- MoBr2Cl (space group Pmmn): r²SCAN+U+rVV10 shifted to the HSE06 gap refractive index at 589 nm (along a) 2.40, refractive index at 589 nm (along b) 2.14, refractive index at 589 nm (along c) 2.20
- K2TcBr2F4 (space group C2/m): r²SCAN shifted to the HSE06 gap refractive index at 589 nm (at 22° from c) 1.61, refractive index at 589 nm (along b) 1.64, refractive index at 589 nm (at 20° from a) 1.91
- K2B2Se7 (space group C2/c): r²SCAN+rVV10 shifted to the HSE06 gap refractive index at 589 nm (along b) 2.23, refractive index at 589 nm (at 16° from c) 2.29, refractive index at 589 nm (at 47° from a) 2.80
- Ti3Zn2MgO8 (space group C2/m): r²SCAN+U shifted to the HSE06 gap refractive index at 589 nm (along b) 2.59, refractive index at 589 nm (at 18° from a) 2.70, refractive index at 589 nm (at 16° from c) 2.03
- Au2(Se2O5)(SeO3)2 (space group C2/c): r²SCAN shifted to the HSE06 gap refractive index at 589 nm (nearly perpendicular to the ab plane) 2.07, refractive index at 589 nm (along b) 2.11, refractive index at 589 nm (at 4° from a) 2.29
- C12H12B2F4N4O (space group P2_1): r²SCAN+rVV10 shifted to the HSE06 gap refractive index at 589 nm (along b) 1.71, refractive index at 589 nm (at 35° from c) 1.79, refractive index at 589 nm (at 14° from a) 2.35
- AlHgTlF6 (space group Imma): r²SCAN shifted to the HSE06 gap refractive index at 589 nm (along a) 1.69, refractive index at 589 nm (along b) 1.69, refractive index at 589 nm (along c) 1.68
- C10H6CrO5 (space group P-1): r²SCAN+rVV10 shifted to the HSE06 gap refractive index at 589 nm (at 49° from c) 1.92, refractive index at 589 nm (at 34° from a) 1.96, refractive index at 589 nm (at 40° from b) 2.09
- Na2TlPbCl6 (space group R3): r²SCAN+rVV10 shifted to the HSE06 gap refractive index at 589 nm (across c) 1.68, refractive index at 589 nm (along c) 1.61
- AuTl2Br5 (space group C2/m): r²SCAN+rVV10 shifted to the HSE06 gap refractive index at 589 nm (nearly perpendicular to the bc plane) 2.13, refractive index at 589 nm (along b) 3.41, refractive index at 589 nm (at 7° from c) 3.77
- Zn3LaP3 (space group P6_3/mmc): r²SCAN shifted to the HSE06 gap refractive index at 589 nm (across c) 3.99, refractive index at 589 nm (along c) 4.68
- Fe4Li8O11 (space group P1): r²SCAN+U shifted to the HSE06 gap refractive index at 589 nm (at 21° from c) 2.26, refractive index at 589 nm (at 16° from a) 2.43, refractive index at 589 nm (at 38° from b) 2.57
- Ba2LaNbO6 (space group C2/m): r²SCAN shifted to the HSE06 gap refractive index at 589 nm (along b) 2.10, refractive index at 589 nm (at 18° from a) 2.11, refractive index at 589 nm (at 17° from c) 2.12
- La3CmO7 (space group Cmcm): r²SCAN shifted to the HSE06 gap refractive index at 589 nm (along a) 2.52, refractive index at 589 nm (along b) 2.49, refractive index at 589 nm (along c) 2.21
- Bi2YTl3Se6 (space group C2/m): r²SCAN shifted to the HSE06 gap + SOC refractive index at 589 nm (at 30° from c) 4.48, refractive index at 589 nm (along b) 4.68, refractive index at 589 nm (at 12° from a) 4.88
- triclinic magnesium pyroborate: r²SCAN shifted to the HSE06 gap refractive index at 589 nm (at 29° from a) 1.58, refractive index at 589 nm (at 42° from c) 1.64, refractive index at 589 nm (at 46° from b) 1.66
- C14H19N3O3 (space group P-1): r²SCAN+rVV10 shifted to the HSE06 gap refractive index at 589 nm (at 37° from c) 1.56, refractive index at 589 nm (at 21° from b) 1.74, refractive index at 589 nm (at 36° from a) 1.76
- SrThP2 (space group R-3m): r²SCAN+rVV10 shifted to the HSE06 gap refractive index at 589 nm (across c) 3.48, refractive index at 589 nm (along c) 3.04
- β-VSr2O4: r²SCAN+U shifted to the HSE06 gap refractive index at 589 nm (along a) 1.95, refractive index at 589 nm (along b) 1.95, refractive index at 589 nm (along c) 1.94
- Ba2AgP (space group R-3m): r²SCAN+rVV10 shifted to the HSE06 gap refractive index at 589 nm (across c) 4.07, refractive index at 589 nm (along c) 4.31
- RhCa2BaO5 (space group Immm): r²SCAN shifted to the HSE06 gap refractive index at 589 nm (along a) 1.25, refractive index at 589 nm (along b) 2.13, refractive index at 589 nm (along c) 2.03
- LiSiON (space group Pca21): r²SCAN shifted to the HSE06 gap refractive index at 589 nm (along a) 1.78, refractive index at 589 nm (along b) 1.76, refractive index at 589 nm (along c) 1.80
- triclinic cobalt metavanadate: r²SCAN+U shifted to the HSE06 gap refractive index at 589 nm (at 26° from c) 2.50, refractive index at 589 nm (at 21° from b) 2.53, refractive index at 589 nm (at 14° from a) 2.73
- PaK5O5 (space group C2/m): r²SCAN shifted to the HSE06 gap refractive index at 589 nm (along b) 1.73, refractive index at 589 nm (along a) 1.76, refractive index at 589 nm (perpendicular to the ab plane) 1.78